Crystal & System & Functional & Remark & Shortest distance from the molecule's Cl to the surface's Ti [Å] & Shortest distance from the molecule's Mo to the surface's Si [Å] & Precursor Mo height relative to the top of the undisturbed layer (highest heavy atom) [Å] \\
\hline
bare C54-TiSi2(001) & MoCl5 adsorbed on a full inhibitor layer of bis(dimethylamino)dimethylsilane (bound by SiMe2(NMe2)2 → SiC4H12N* + C2H6N*; 1.3 per nm²), 1.57 nm² cell & r²SCAN+rVV10 & the inhibitors move aside, over an unknown barrier; the slab has a lower form & 2.35 & 2.51 & -1.5 \\